DFT results

post-reaction complex for the gas-phase ligand metathesis SnHCl₃ + AlH₃ → SnH₂Cl₂ + AlH₂Cl, in the singlet electronic state
functional: r²SCAN-D4//ωB97X-D3(BJ)
remark: not checked against measurements
enthalpy at 298 K with respect to the infinitely separated reactants: -149.5 kJ/mol

wurtzite GaN (space group P63mc), interstitial Be, charge +2, C3v symmetry, local vibrational mode: the 3rd highest of 3, 2-fold degenerate, in a phonon gap
functional: DFT (r2SCAN)
fraction of the mode's kinetic energy on an N atom 1.68 Å from the defect's Be (largest fraction among 3 such atoms): 0.22
fraction of the mode's kinetic energy on an N atom 1.68 Å from the defect's Be (2nd largest fraction among 3 such atoms): 0.22
mode kinetic energy fraction on N at 1.68 Å from the defect Be atom (3rd highest value among 3 such neighbors): 0.22
fraction of the mode's kinetic energy localized on the defect's Be atom: 0.15
squared amplitude of the normalised mass-weighted eigenvector on a Ga atom 2.26 Å from the defect Be, larger of 2 such values: 0.03
fraction of the mode's kinetic energy on a Ga atom 2.26 Å from the defect's Be atom (smaller fraction of 2 such atoms): 0.03

amorphous mixed oxide of indium, gallium and zinc in the atomic proportions 4:1:1, Ga atom (bonded to 4 O; 2.29 Å from the defect) at an O vacancy (charge +2; the missing O was bonded to 2 In, 1 Ga and 1 Zn; nearest metals Zn at 2.2 Å, Ga at 2.3 Å, In at 2.5 Å, In at 2.5 Å and Ga at 3.2 Å)
functional: DFT (r2SCAN)
remark: such values missed their lab check; a learned potential made the glass; includes a lasting rearrangement of the glass
⁷¹Ga NMR quadrupolar coupling parameter C_Q: 16.9 MHz
quadrupolar asymmetry parameter ηQ: 0.88

dissociation of adsorbed RhCl(PF₃)₂ into adsorbed Rh(PF₃)₂ and Cl on CO-precovered Rh(211) (7.3 CO per nm²), slab cell with a surface area of 1.78 nm²
functional: harmonic transition-state theory on rev-vdW-DF2
remark: this method missed its lab check on clean surfaces' barriers; may be too fast, as any rise to the separated fragments isn't counted
log₁₀ of the reaction probability per gas-surface collision at 300 °C, without blocking by the layer: 0.0

N at an O vacancy near the interface of SiO₂ with the polar faces of 4H-SiC, d = 0.9 Å into a-SiO₂ from interface 1, 4H-SiC(0001) Si face / a-SiO₂
functional: hybrid DFT (HSE06)
remark: one site in one model; its rebonding leaves an atom further out short of a bond; not checked against measurements
dissociation energy for release of a free N atom, defect charge q = +2 in both initial and final states: 4.03 eV
dissociation energy for release of a free N atom, defect charge q = +1 in both initial and final states: 5.29 eV

Ti at a Si site of the [001] Σ5 (310) symmetric tilt grain boundary in C1 (CaF2-type) CoSi₂, 1 solute atom per 0.89 nm²
functional: DFT (r2SCAN)
remark: not checked against measurements; the host has moments that may be an artifact; the fracture surfaces are metastable
ΔW_sep per solute atom (Rice-Wang), solute at the most stable site of either fracture surface, negative for embrittlement: 0.08 eV
change in ideal work of separation per area, solute in its most stable free-surface site on either side: 0.01 J/m^2
energy to transfer the solute from a substitutional site in bulk CoSi₂ to its most stable site on either fracture surface: -1.31 eV

Q³ α-cristobalite SiO₂(101) surface (4.9 SiOH nm⁻²), band of the O-H stretch of OH bonded to Hf (one mode per cell) at the reacting site after the step Hf-O-H* + AlMe3 → Hf-O-AlMe2* + CH4 (earlier: HfCl4 binds at O-H and loses Cl as HCl, then H2O replaces the grafted group's Cl with OH, releasing HCl (three times)), 1.6 nm² per periodic cell
functional: DFT (PBEsol)
remark: such values missed their lab check in r2SCAN+rVV10; the product may have lower forms
harmonic vibrational frequency: 3764 cm^-1

β-Si₃N₄ (0001) surface without adsorbates, C atom (bonded to 3 H and Pt; C-Pt 2.03 Å; one of 2 alike) of intact adsorbed Pt(MeCp)Me3, 0.67 nm⁻² coverage
functional: r²SCAN ΔSCF on r²SCAN+rVV10 geometries
remark: not checked against measurements; the surface is metastable, as it has a lower form; partly dissociated, with a bond stretched by over 18%; at best metastable, as a reacted form is lower
core-level C 1s binding-energy shift (relative to C bonded to 3 H and Pt in gaseous Pt(MeCp)Me3): 0.04 eV
initial-state part of the C 1s shift (relative to C bonded to 3 H and Pt in gaseous Pt(MeCp)Me3): 1.25 eV
final-state (screening) part of the C 1s shift (relative to C bonded to 3 H and Pt in gaseous Pt(MeCp)Me3): -1.21 eV

zinc-blende silicon carbide, point defect Cl(C), q = +2, 1 unpaired spin, defect density 1e20 cm⁻³, without phonon-carrier scattering
functional: PBEsol (partly with r²SCAN force constants) + T-matrix and Boltzmann transport
remark: the same calculation in r2SCAN missed its lab check on dopants that give free carriers; leaves out scattering by the defect's spin or reorientation; may not be converged in the phonon mesh; from a small supercell, whose images affect the defect strongly
lattice thermal conductivity κL at room temperature in the mass-only approximation for defect scattering: 350 W m⁻¹ K⁻¹

a regular Si-Si bond with added OH near the interface of Si4O5N2 on Si(001), 1.0 Å into the Si from interface 1
functional: hybrid DFT (HSE06)
remark: one site in one model; a lower structure may be missing; the defect moves or rebonds away from this site; this method missed its lab check
thermodynamic transition level ε(+1/-1) relative to the Si valence band maximum: 0.96 eV

Mn substituting for Ti at the (131) twin boundary in C54 TiSi2, substituting for Ti 3.2 Å from the boundary plane, one solute atom per 0.73 nm², with a the shortest axis and c the longest
functional: DFT (r2SCAN)
remark: not checked against measurements
solute binding energy relative to a substitutional site in bulk TiSi₂, negative if bound: 0.17 eV

monoclinic zirconia (space group P2₁/c), Oᵢ–Oᵢ complex, charge +1, at a 3-fold site of O, C1 symmetry, atom: the defect's O with the longer distance to its nearest O, with 1 O and 3 Zr as neighbours
functional: DFT (r2SCAN)
largest eigenvalue of the on-site force-constant matrix (all other atoms held fixed): 27.9 eV/Å²
self-force constant along the middle principal axis with the rest of the lattice frozen: 11.0 eV/Å²
on-site IFC (softest axis, other atoms fixed): 6.68 eV/Å²